Relaxed structures from a DFT study of B on N's site in BN (P63/mmc)

They can include metastable forms and reference structures, such as a clean host or a free molecule. Learned potentials proposed many of the starting structures, and made any amorphous part.

A periodic cell (B85N83, charge -2), relaxed in HSE06:
168
Lattice="-8.764 6.5056 -6.661 -8.764 6.5056 6.661 8.764 6.5056 -6.661" pbc="T T T"
N 0.036 11.592 -11.699
B -1.242 12.277 -11.697
N -1.242 13.736 -11.64
B -3.748 9.382 -8.354
B -1.246 9.382 -8.363
B 1.256 9.382 -8.354
N 0.005 10.105 -8.35
B 0.007 11.548 -8.35
N -6.246 16.61 -8.359
B -6.253 9.377 -8.34
B 3.761 9.377 -8.34
N -5.002 10.103 -8.339
N -2.498 10.105 -8.35
N 2.509 10.103 -8.34
B -5.006 11.549 -8.336
B -2.499 11.548 -8.35
N -6.256 12.268 -8.33
N -3.751 12.272 -8.334
N -1.246 12.272 -8.341
B -6.267 13.721 -8.316
B -3.755 13.718 -8.331
B -1.246 13.716 -8.335
N -5.003 14.439 -8.328
N -2.498 14.44 -8.328
B -5.006 15.887 -8.341
B -10.006 14.412 -5.296
B -8.716 16.646 -5.298
N -6.234 5.065 -4.98
N -3.738 5.059 -4.986
N -1.242 5.058 -4.992
N 1.254 5.059 -4.986
N 3.75 5.065 -4.98
N 6.243 5.086 -5.038
B -7.496 5.792 -4.98
B -4.994 5.782 -4.98
B -2.492 5.784 -4.984
B 0.008 5.784 -4.985
B 2.509 5.783 -4.981
B 5.011 5.792 -4.98
N -7.491 7.241 -4.963
N -4.99 7.23 -4.98
N -2.492 7.228 -4.986
N 0.007 7.228 -4.986
N 2.505 7.23 -4.981
N 5.006 7.241 -4.963
B -8.753 7.949 -4.972
B 6.268 7.949 -4.972
B -6.243 7.953 -4.972
B -3.742 7.952 -4.979
B -1.242 7.953 -4.974
B 1.257 7.952 -4.979
B 3.758 7.953 -4.973
N -8.751 9.394 -4.971
N -6.241 9.396 -4.978
N -3.742 9.396 -4.984
N -1.242 9.395 -4.99
N 1.257 9.396 -4.984
N 3.756 9.396 -4.978
B -10.006 10.117 -4.973
B -7.496 10.114 -4.971
B -4.992 10.119 -4.979
B -2.49 10.117 -4.974
B 0.006 10.117 -4.974
B 2.507 10.12 -4.979
N -10.006 11.55 -4.975
N -7.49 11.551 -4.965
N -4.991 11.563 -4.983
N -2.492 11.563 -4.986
N 0.007 11.563 -4.986
B -8.746 12.278 -4.98
B -6.246 12.287 -4.979
B -3.742 12.285 -4.983
B -1.242 12.284 -4.983
N -8.741 13.697 -5.038
N -6.243 13.73 -4.986
N -3.74 13.73 -4.986
N -1.242 13.73 -4.99
B -7.509 14.46 -5.038
B -4.996 14.454 -4.982
B -2.492 14.454 -4.987
N -7.463 15.909 -5.04
N -4.979 15.899 -4.972
B -6.237 16.622 -4.984
B -2.498 2.863 -1.676
B 0.005 2.863 -1.676
N -3.751 3.59 -1.679
N -1.246 3.585 -1.68
N 1.258 3.59 -1.679
B -6.251 5.044 -1.676
B -3.745 5.04 -1.682
B -1.246 5.036 -1.688
B 1.253 5.04 -1.681
N -7.506 5.766 -1.673
N -5.001 5.763 -1.669
N -2.498 5.753 -1.696
N 0.005 5.753 -1.696
B -7.502 7.212 -1.67
B -4.989 7.216 -1.655
N -8.758 7.934 -1.667
N -6.254 7.934 -1.666
B -11.263 9.38 -1.669
B -8.758 9.38 -1.669
B -6.251 9.382 -1.68
N -12.511 10.104 -1.675
N -10.01 10.104 -1.666
N -7.51 10.104 -1.674
N -5.01 10.104 -1.698
B -15.017 11.546 -1.694
B -12.512 11.55 -1.682
B -7.508 11.55 -1.681
B -5.004 11.546 -1.693
B -10.01 11.55 -1.678
N -13.76 12.273 -1.687
N -11.26 12.273 -1.679
N -8.761 12.273 -1.679
N -6.261 12.273 -1.686
N -3.758 12.271 -1.7
B -13.763 13.717 -1.687
B -11.26 13.72 -1.694
B -8.761 13.72 -1.694
B -6.258 13.717 -1.687
B -3.753 13.708 -1.685
B -1.246 13.696 -1.658
N -15.014 14.438 -1.682
N -12.512 14.442 -1.687
N -10.01 14.443 -1.691
N -7.509 14.442 -1.687
N -5.006 14.438 -1.682
N -2.5 14.432 -1.673
B -2.477 7.215 -1.638
B -0.016 7.215 -1.638
N -3.75 7.931 -1.631
N -1.246 7.913 -1.58
N 1.257 7.931 -1.632
B -3.733 9.391 -1.641
B 1.241 9.391 -1.642
N -2.514 10.107 -1.586
N 0.022 10.108 -1.588
B -2.503 11.522 -1.642
B 0.01 11.522 -1.643
N -1.246 12.265 -1.635
B -1.246 9.378 -1.072
B -1.242 9.395 0.803
B -2.533 10.14 1.364
N -2.508 7.191 1.622
B -3.74 7.955 1.623
N -3.785 9.403 1.621
N -2.498 2.888 1.69
B -3.753 3.608 1.69
N -3.759 5.045 1.696
N -6.258 5.058 1.678
B -7.507 5.78 1.678
B -5.002 5.781 1.682
B -2.503 5.772 1.681
N -7.508 7.225 1.675
N -5.006 7.224 1.675
B -8.756 7.948 1.674
B -6.253 7.949 1.679
N -11.253 9.394 1.671
N -8.76 9.394 1.671
N -6.27 9.394 1.689
B -12.503 10.118 1.68
B -10.006 10.119 1.671
B -7.51 10.118 1.679
B -5.012 10.117 1.677
N -7.498 5.766 4.96
B -7.504 7.202 4.976
N -8.757 7.926 4.988

A periodic cell (B85N83, charge +1, net moment 1 μB), relaxed in HSE06:
168
Lattice="-8.764 6.5056 -6.661 -8.764 6.5056 6.661 8.764 6.5056 -6.661" pbc="T T T"
N -1.557 13.845 -11.661
B -1.695 12.423 -11.511
B -0.43 11.848 -10.511
N -1.158 12.229 -8.937
B -2.492 11.518 -8.662
N -3.717 12.262 -8.565
B -1.209 13.736 -8.643
N -2.484 10.104 -8.472
B -3.734 13.713 -8.527
N -2.469 14.424 -8.55
B -3.748 9.377 -8.391
B -1.238 9.372 -8.36
N -4.992 10.104 -8.397
B -4.988 11.545 -8.445
B 0.078 11.524 -8.433
N -6.236 12.271 -8.392
B -6.241 13.716 -8.385
N -4.981 14.433 -8.424
B -4.992 15.882 -8.37
B -6.25 9.38 -8.343
B 3.771 9.381 -8.269
N 0.018 10.099 -8.3
N -6.243 16.605 -8.315
B 1.276 9.371 -8.244
N 2.517 10.105 -8.227
N 3.428 5.173 -5.08
N 5.901 5.166 -5.069
B 4.658 5.904 -5.105
N 4.698 7.346 -5.084
B 5.946 8.075 -5.064
N -1.555 5.184 -4.998
N 0.94 5.178 -5.022
B -2.801 5.912 -4.978
B -0.306 5.906 -5.008
B 2.183 5.903 -5.045
N 2.198 7.347 -5.031
N -2.798 7.357 -4.992
N -0.3 7.351 -5.008
B -4.044 8.087 -4.982
B -1.548 8.079 -5.008
B 0.949 8.073 -5.012
B 3.445 8.072 -5.045
N -9.057 9.509 -5.007
N -6.548 9.535 -5.011
N -4.049 9.532 -5.022
N -1.55 9.525 -5.026
N 0.952 9.518 -5.008
N 3.455 9.514 -5.014
B -10.312 10.235 -5.029
B -7.804 10.246 -5.009
B -0.299 10.244 -5.02
B 2.202 10.238 -5
B -5.299 10.259 -5.024
B -2.8 10.253 -5.03
N -10.312 11.68 -5.014
N -7.81 11.692 -5.005
N -5.308 11.705 -5.025
N -2.805 11.699 -5.042
N -0.302 11.69 -5.034
B -9.063 12.408 -4.992
B -6.563 12.424 -4.998
B -4.058 12.426 -5.023
B -1.554 12.417 -5.028
N -6.572 13.876 -4.951
N -4.066 13.872 -5.001
N -1.558 13.861 -5.028
B -10.333 14.555 -4.951
B -2.811 14.588 -5.002
N -4.053 5.192 -4.934
N -5.292 7.366 -4.916
B -9.047 8.07 -4.919
B -6.535 8.097 -4.922
N -9.07 13.86 -4.943
B -7.825 14.593 -4.889
B -5.319 14.598 -4.944
N -10.351 16.009 -4.869
N -5.329 16.046 -4.878
B -5.292 5.924 -4.849
N -7.781 7.38 -4.774
N -7.845 16.056 -4.734
B -6.569 16.78 -4.728
N -6.54 5.215 -4.645
B -9.136 16.671 -4.576
B -7.729 5.991 -4.38
N -8.748 7.928 -1.769
B -11.25 9.376 -1.765
B 0.011 2.877 -1.651
N -1.241 3.601 -1.65
N 1.265 3.6 -1.675
B -1.238 5.047 -1.653
B 1.268 5.045 -1.69
N 0.016 5.769 -1.668
B 0.015 7.214 -1.661
N 1.271 7.934 -1.672
B -8.752 9.386 -1.711
B 1.267 9.38 -1.65
N -12.502 10.095 -1.708
N -10.005 10.101 -1.721
N -7.505 10.104 -1.665
N -5 10.107 -1.654
B -12.509 11.545 -1.669
B -10.008 11.55 -1.679
B -7.504 11.552 -1.66
B -4.999 11.552 -1.661
N -11.259 12.272 -1.667
N -8.757 12.273 -1.657
N -6.253 12.273 -1.659
N -3.748 12.275 -1.655
B -11.261 13.716 -1.662
N -12.51 14.443 -1.67
N -10.007 14.443 -1.654
B -2.492 2.878 -1.641
N -3.745 3.601 -1.622
B -3.739 5.046 -1.608
N -7.488 5.773 -1.552
N -4.992 5.771 -1.567
N -2.491 5.77 -1.635
B -7.488 7.217 -1.639
B -4.992 7.216 -1.596
B -2.49 7.215 -1.633
N -6.248 7.939 -1.612
N -3.745 7.939 -1.623
N -1.238 7.938 -1.639
B -6.249 9.386 -1.647
B -3.746 9.384 -1.64
B -1.24 9.382 -1.632
N -2.494 10.106 -1.632
N 0.013 10.104 -1.623
B -15.012 11.547 -1.635
B 0.012 11.549 -1.619
B -2.495 11.551 -1.637
N -13.76 12.27 -1.643
N -1.242 12.273 -1.616
B -13.764 13.716 -1.649
B -8.754 13.716 -1.634
B -6.248 13.716 -1.635
B -3.746 13.72 -1.649
B -1.242 13.72 -1.629
N -15.013 14.442 -1.646
N -7.502 14.439 -1.609
N -4.999 14.443 -1.638
N -2.495 14.443 -1.642
B -6.233 5.044 -1.541
N -2.802 3.007 1.618
B -4.058 3.729 1.641
B -7.813 5.903 1.649
N -7.817 7.347 1.646
B -9.07 8.074 1.643
B -6.567 8.066 1.649
N -9.072 9.518 1.645
N -6.572 9.511 1.632
N -4.076 9.503 1.627
B -7.823 10.239 1.639
B -5.33 10.233 1.608
N -6.562 5.176 1.668
N -4.057 5.171 1.66
B -5.311 5.894 1.667
B -2.806 5.889 1.654
N -5.315 7.339 1.66
N -2.813 7.335 1.66
B -4.068 8.055 1.651
N -11.578 9.526 1.677
B -10.323 10.245 1.662
B -2.845 10.223 1.673
B -12.828 10.254 1.732
N -7.5 5.766 5.046
B -7.502 7.212 5.035
N -8.754 7.937 5.034

A periodic cell (B85N83), relaxed in HSE06:
168
Lattice="-8.764 6.5056 -6.661 -8.764 6.5056 6.661 8.764 6.5056 -6.661" pbc="T T T"
N -1.451 13.845 -11.602
B -1.531 12.421 -11.489
B -0.15 11.625 -11.331
B -6.414 9.439 -8.319
B -3.91 9.439 -8.322
B -1.407 9.438 -8.321
B 1.1 9.438 -8.321
B 3.603 9.439 -8.322
N -5.162 10.162 -8.323
N -2.658 10.162 -8.321
N -0.154 10.162 -8.319
N 2.35 10.162 -8.32
B -5.162 11.607 -8.323
B -2.659 11.607 -8.32
B -0.154 11.608 -8.314
N -6.414 12.331 -8.323
N -3.91 12.331 -8.32
N -1.406 12.331 -8.318
B -6.414 13.776 -8.318
B -3.91 13.776 -8.32
B -1.406 13.778 -8.319
N -5.162 14.499 -8.318
N -2.658 14.499 -8.319
B -5.162 15.945 -8.314
N -6.414 16.668 -8.304
N -3.87 5.122 -5.006
N -1.391 5.122 -4.999
N 1.091 5.122 -4.999
N 3.57 5.122 -5.006
B -2.631 5.849 -5.004
B -0.15 5.849 -4.998
B 2.331 5.849 -5.004
B -5.103 5.854 -4.993
B 4.803 5.854 -4.993
N -5.127 7.303 -5.003
N -2.638 7.294 -5.002
N -0.15 7.294 -4.996
N 2.338 7.294 -5.002
N 4.828 7.303 -5.003
B -6.37 8.048 -4.995
B -3.883 8.022 -5.004
B -1.394 8.02 -4.996
B 1.095 8.02 -4.996
B 3.583 8.022 -5.005
B 6.071 8.048 -4.995
N -8.914 9.456 -4.994
N -6.386 9.481 -5.012
N -3.888 9.465 -5.003
N -1.396 9.464 -4.991
N 1.096 9.464 -4.991
N 3.589 9.465 -5.003
B -10.174 10.177 -5.007
B -7.654 10.177 -5.007
B -5.136 10.191 -5.008
B -2.643 10.189 -4.995
B -0.15 10.188 -4.989
B 2.343 10.189 -4.995
N -10.172 11.616 -5.013
N -7.656 11.616 -5.013
N -5.14 11.627 -5.006
N -2.645 11.632 -4.992
N -0.15 11.632 -4.987
B -8.914 12.328 -5.013
B -6.397 12.331 -5.012
B -3.894 12.354 -4.999
B -1.398 12.355 -4.988
N -8.914 13.765 -5.007
N -6.39 13.767 -5.011
N -3.896 13.797 -4.997
N -1.398 13.799 -4.988
B -10.184 14.466 -4.996
B -7.644 14.466 -4.996
B -5.15 14.512 -4.999
B -2.647 14.521 -4.993
N -5.15 15.961 -4.987
N -6.338 5.134 -4.939
N 6.038 5.134 -4.939
N -7.612 7.339 -4.94
B -8.914 8.014 -4.949
N -10.19 15.895 -4.94
N -7.638 15.895 -4.94
B -6.401 16.682 -4.946
B -7.533 5.915 -4.828
B -8.914 16.536 -4.828
B -2.657 2.933 -1.658
B -0.154 2.933 -1.654
N -3.91 3.656 -1.662
N -1.406 3.656 -1.659
N 1.098 3.656 -1.659
B -6.412 5.102 -1.658
B -3.909 5.102 -1.662
B -1.406 5.102 -1.661
B 1.098 5.102 -1.661
N -7.665 5.825 -1.657
N -5.161 5.825 -1.659
N -2.658 5.825 -1.662
N -0.154 5.825 -1.661
B -7.665 7.272 -1.658
B -5.161 7.271 -1.658
B -2.657 7.271 -1.657
B -0.154 7.271 -1.654
N -8.918 7.994 -1.659
N -6.414 7.994 -1.658
N -3.91 7.994 -1.657
N -1.406 7.994 -1.651
N 1.098 7.994 -1.651
B -11.422 9.44 -1.661
B -8.918 9.44 -1.664
B -6.413 9.439 -1.661
B -3.909 9.439 -1.653
N -12.674 10.162 -1.658
N -10.17 10.162 -1.666
N -7.666 10.162 -1.666
N -5.161 10.162 -1.658
B -12.674 11.608 -1.659
B -10.17 11.608 -1.667
B -7.666 11.608 -1.667
B -5.161 11.608 -1.659
N -13.926 12.331 -1.652
N -11.422 12.331 -1.665
N -8.918 12.331 -1.668
N -6.414 12.331 -1.665
N -3.909 12.331 -1.652
B -13.926 13.776 -1.655
B -11.422 13.776 -1.663
B -8.918 13.776 -1.665
B -6.413 13.776 -1.663
B -3.909 13.776 -1.655
N -15.178 14.499 -1.652
N -12.674 14.499 -1.662
N -10.17 14.499 -1.663
N -7.666 14.499 -1.663
N -5.162 14.499 -1.662
N -2.658 14.499 -1.652
B -1.405 9.439 -1.642
B 1.098 9.439 -1.642
N -2.657 10.162 -1.643
N -0.154 10.162 -1.637
B -15.178 11.607 -1.642
B -2.657 11.607 -1.642
B -0.154 11.607 -1.638
N -1.405 12.33 -1.637
B -1.406 13.776 -1.642
N -2.677 2.975 1.649
B -2.667 5.826 1.649
B -3.928 3.685 1.653
N -6.419 5.127 1.669
N -3.924 5.122 1.655
B -7.666 5.85 1.673
B -5.169 5.849 1.662
N -7.665 7.293 1.673
N -5.168 7.292 1.664
N -2.674 7.261 1.65
B -8.914 8.016 1.672
B -6.417 8.015 1.668
B -3.914 8.006 1.662
N -11.41 9.459 1.665
N -8.914 9.459 1.667
N -6.417 9.459 1.665
N -3.914 9.455 1.674
B -12.658 10.182 1.664
B -10.161 10.183 1.664
B -7.667 10.183 1.664
B -5.17 10.182 1.664
B -2.662 10.176 1.715
N -7.666 5.825 5.024
B -7.666 7.27 5.019
N -8.918 7.993 5.018

A periodic cell (B85N83), relaxed in HSE06:
168
Lattice="-8.764 6.5056 -6.661 -8.764 6.5056 6.661 8.764 6.5056 -6.661" pbc="T T T"
N 0.054 11.634 -11.708
B -1.248 12.308 -11.699
N -1.248 13.751 -11.654
N 0 10.12 -8.35
B -6.259 9.397 -8.329
B -3.755 9.397 -8.345
B -1.251 9.396 -8.349
B 1.252 9.397 -8.345
B 3.756 9.397 -8.329
N -5.007 10.12 -8.335
N -2.503 10.12 -8.35
N 2.504 10.12 -8.335
B -5.007 11.565 -8.332
B -2.503 11.565 -8.345
B 0 11.565 -8.345
N -6.259 12.288 -8.325
N -3.755 12.288 -8.335
N -1.251 12.288 -8.344
B -6.259 13.733 -8.326
B -3.755 13.733 -8.329
B -1.251 13.733 -8.333
N -5.007 14.457 -8.325
N -2.503 14.457 -8.328
B -5.007 15.902 -8.326
N -6.259 16.625 -8.328
B -10.012 15.919 -5.311
B -10.012 14.325 -5.157
B -8.631 16.715 -5.156
N -6.225 5.092 -4.986
N -3.736 5.083 -4.986
N -1.248 5.083 -4.993
N 1.24 5.083 -4.986
N 3.73 5.092 -4.986
N 6.215 5.128 -5.046
B -7.468 5.837 -4.993
B -4.981 5.811 -4.984
B -2.492 5.809 -4.993
B -0.003 5.809 -4.993
B 2.485 5.811 -4.984
B 4.973 5.837 -4.993
N -7.484 7.27 -4.977
N -4.986 7.254 -4.986
N -2.494 7.253 -4.997
N -0.002 7.253 -4.997
N 2.491 7.254 -4.986
N 4.989 7.269 -4.977
B -8.752 7.966 -4.981
B -6.234 7.98 -4.98
B -3.741 7.978 -4.993
B -1.248 7.977 -5
B 1.245 7.978 -4.993
B 3.738 7.98 -4.98
B 6.256 7.966 -4.981
N -8.754 9.405 -4.975
N -6.238 9.416 -4.982
N -3.743 9.421 -4.996
N -1.248 9.421 -5.001
N 1.247 9.421 -4.996
N 3.742 9.416 -4.982
B -10.012 10.117 -4.975
B -7.495 10.12 -4.976
B -4.992 10.143 -4.989
B -2.496 10.144 -5
B 0 10.144 -5
B 2.497 10.143 -4.989
N -10.012 11.553 -4.981
N -7.488 11.555 -4.977
N -4.994 11.586 -4.99
N -2.496 11.587 -4.999
N 0.001 11.587 -4.999
B -8.742 12.255 -4.991
B -6.248 12.301 -4.989
B -3.745 12.31 -4.994
B -1.248 12.31 -4.998
N -8.736 13.684 -5.046
N -6.247 13.75 -5
N -3.744 13.753 -4.991
N -1.248 13.753 -4.994
B -7.499 14.471 -5.04
B -4.992 14.476 -4.991
B -2.495 14.478 -4.991
N -7.436 15.934 -5.047
N -4.968 15.922 -4.982
B -6.201 16.654 -4.995
B -2.504 2.891 -1.659
B 0.001 2.891 -1.659
N -3.756 3.614 -1.661
N -1.251 3.614 -1.658
N 1.253 3.614 -1.661
B -6.26 5.059 -1.671
B -3.756 5.059 -1.663
B -1.251 5.059 -1.662
B 1.253 5.059 -1.663
N -7.512 5.783 -1.674
N -5.008 5.783 -1.665
N -2.504 5.783 -1.664
N 0.001 5.783 -1.664
B -7.512 7.228 -1.668
B -5.008 7.228 -1.665
B -2.505 7.227 -1.666
B 0.002 7.227 -1.666
N -8.764 7.951 -1.667
N -6.259 7.951 -1.664
N -3.755 7.951 -1.667
N -1.251 7.951 -1.669
N 1.253 7.951 -1.667
B -11.267 9.396 -1.665
B -8.764 9.396 -1.665
B -6.26 9.397 -1.664
B -3.757 9.396 -1.667
B -1.251 9.397 -1.674
B 1.254 9.396 -1.667
N -12.519 10.12 -1.664
N -10.015 10.12 -1.665
N -7.512 10.12 -1.664
N -5.008 10.12 -1.667
N -2.504 10.12 -1.669
N 0.001 10.12 -1.669
B -15.023 11.565 -1.668
B -12.519 11.565 -1.669
B -10.015 11.565 -1.672
B -7.512 11.565 -1.669
B -5.008 11.565 -1.667
B -2.504 11.567 -1.667
B 0.001 11.567 -1.667
N -13.771 12.288 -1.67
N -11.267 12.288 -1.675
N -8.763 12.288 -1.675
N -6.26 12.288 -1.669
N -3.756 12.289 -1.667
N -1.251 12.288 -1.666
B -13.771 13.734 -1.673
B -11.267 13.734 -1.684
B -8.764 13.734 -1.684
B -6.26 13.734 -1.673
B -3.756 13.734 -1.665
B -1.251 13.735 -1.662
N -15.023 14.457 -1.668
N -12.519 14.457 -1.683
N -10.015 14.457 -1.689
N -7.512 14.457 -1.683
N -5.008 14.457 -1.668
N -2.504 14.457 -1.66
B -2.629 10.209 1.505
N -2.524 7.178 1.614
B -3.76 7.965 1.62
N -3.824 9.428 1.614
N -2.506 2.899 1.686
B -3.765 3.614 1.685
N -3.772 5.05 1.684
N -6.266 5.08 1.671
B -2.518 5.749 1.67
B -7.515 5.804 1.666
B -5.012 5.795 1.672
N -7.515 7.247 1.67
N -5.012 7.244 1.661
B -8.765 7.972 1.67
B -6.268 7.971 1.67
N -11.253 9.416 1.672
N -8.771 9.416 1.672
N -6.292 9.416 1.679
B -12.493 10.143 1.677
B -10.012 10.143 1.671
B -7.531 10.143 1.677
B -5.059 10.149 1.666
N -7.511 5.783 4.993
B -7.511 7.229 4.996
N -8.763 7.951 5.001

A periodic cell (B85N83, charge -1, net moment 1 μB), relaxed in HSE06:
168
Lattice="-8.764 6.5056 -6.661 -8.764 6.5056 6.661 8.764 6.5056 -6.661" pbc="T T T"
N 0.047 11.628 -11.678
B -1.246 12.3 -11.675
N -1.246 13.754 -11.637
B -1.255 9.389 -8.366
B -6.262 9.388 -8.328
B -3.757 9.389 -8.349
B 1.248 9.389 -8.349
B 3.753 9.388 -8.328
N -5.011 10.112 -8.333
N -2.507 10.112 -8.349
N -0.002 10.112 -8.349
N 2.502 10.112 -8.333
B -5.011 11.557 -8.334
B -2.507 11.555 -8.349
B -0.003 11.555 -8.35
N -6.264 12.28 -8.33
N -3.759 12.28 -8.334
N -1.255 12.28 -8.342
B -6.265 13.726 -8.337
B -3.76 13.725 -8.33
B -1.255 13.724 -8.333
N -5.011 14.448 -8.33
N -2.507 14.448 -8.325
B -5.012 15.894 -8.333
N -6.262 16.617 -8.349
B -10.01 15.917 -5.485
B -10.01 14.373 -5.189
B -8.671 16.688 -5.188
N -6.228 5.085 -4.973
N -3.736 5.076 -4.991
N -1.246 5.075 -5.003
N 1.245 5.076 -4.991
N 3.737 5.085 -4.974
N 6.225 5.122 -5.017
B -7.483 5.823 -4.972
B -4.988 5.802 -4.985
B -2.493 5.8 -5.004
B 0.001 5.8 -5.004
B 2.496 5.802 -4.985
B 4.991 5.823 -4.973
N -4.988 7.248 -4.992
N -2.493 7.245 -5.014
N 0.002 7.245 -5.014
N 2.496 7.248 -4.992
N -7.487 7.265 -4.965
N 4.995 7.265 -4.965
B -8.754 7.966 -4.97
B -6.238 7.973 -4.981
B -3.742 7.969 -5.008
B -1.246 7.969 -5.018
B 1.25 7.969 -5.008
B 3.747 7.973 -4.981
B 6.262 7.966 -4.97
N -8.752 9.407 -4.969
N -6.238 9.412 -4.986
N -3.742 9.413 -5.013
N -1.246 9.412 -5.026
N 1.25 9.413 -5.013
N 3.746 9.412 -4.986
B -10.01 10.125 -4.967
B -7.495 10.123 -4.972
B -4.992 10.137 -4.998
B -2.494 10.135 -5.018
B 0.002 10.135 -5.018
B 2.5 10.137 -4.998
N -10.01 11.557 -4.967
N -7.486 11.557 -4.965
N -4.991 11.579 -4.995
N -2.494 11.579 -5.016
N 0.002 11.579 -5.016
B -8.742 12.272 -4.97
B -6.246 12.3 -4.982
B -3.743 12.303 -5.003
B -1.246 12.302 -5.013
N -8.733 13.69 -5.018
N -6.242 13.744 -4.985
N -3.741 13.746 -4.994
N -1.246 13.746 -5.004
B -7.504 14.472 -5.017
B -4.993 14.47 -4.983
B -2.494 14.47 -4.997
N -7.441 15.925 -5.018
N -4.969 15.915 -4.971
B -6.217 16.643 -4.975
B -2.507 2.881 -1.661
B -0.003 2.881 -1.661
N -3.758 3.605 -1.662
N -1.255 3.604 -1.663
N 1.249 3.605 -1.662
B -6.262 5.051 -1.673
B -3.757 5.052 -1.67
B -1.255 5.051 -1.675
B 1.248 5.052 -1.669
N -7.514 5.774 -1.673
N -5.01 5.774 -1.669
N -2.506 5.773 -1.684
N -0.003 5.773 -1.684
B -7.514 7.219 -1.669
B -5.008 7.221 -1.676
B -2.504 7.221 -1.704
B -0.005 7.221 -1.705
N -8.766 7.942 -1.664
N -6.262 7.943 -1.668
N -3.758 7.943 -1.698
N -1.255 7.94 -1.744
N 1.249 7.943 -1.698
B -11.271 9.388 -1.663
B -8.766 9.388 -1.663
B -6.262 9.389 -1.671
B -3.756 9.389 -1.706
B -1.255 9.388 -1.701
B 1.247 9.389 -1.707
N -12.522 10.111 -1.664
N -10.019 10.111 -1.662
N -7.515 10.111 -1.664
N -5.011 10.112 -1.687
N -2.509 10.113 -1.746
N 0 10.113 -1.747
B -15.026 11.557 -1.681
B -12.522 11.557 -1.671
B -10.019 11.558 -1.672
B -7.515 11.557 -1.671
B -5.011 11.557 -1.681
B -2.507 11.554 -1.706
B -0.003 11.554 -1.706
N -13.774 12.28 -1.673
N -11.27 12.28 -1.673
N -8.767 12.28 -1.673
N -6.264 12.28 -1.672
N -3.76 12.28 -1.688
N -1.255 12.279 -1.698
B -13.773 13.726 -1.675
B -11.269 13.727 -1.689
B -8.768 13.727 -1.689
B -6.264 13.726 -1.675
B -3.759 13.724 -1.671
B -1.255 13.722 -1.672
N -15.026 14.448 -1.667
N -12.522 14.449 -1.681
N -10.019 14.449 -1.688
N -7.515 14.449 -1.681
N -5.011 14.448 -1.667
N -2.507 14.447 -1.666
B -2.584 10.183 1.473
N -2.523 7.185 1.642
B -3.751 7.966 1.643
N -3.815 9.42 1.642
N -2.503 2.901 1.692
B -3.761 3.617 1.689
N -6.265 5.074 1.665
N -3.769 5.052 1.695
B -7.512 5.797 1.658
B -5.01 5.794 1.679
B -2.514 5.766 1.69
N -7.515 7.24 1.666
N -5.014 7.238 1.675
B -8.762 7.965 1.664
B -6.262 7.964 1.677
N -11.252 9.41 1.667
N -8.767 9.41 1.667
N -6.286 9.41 1.689
B -12.497 10.135 1.677
B -10.01 10.136 1.664
B -7.522 10.135 1.677
B -5.039 10.137 1.686
N -7.514 5.774 4.973
B -7.514 7.218 4.99
N -8.767 7.942 4.995
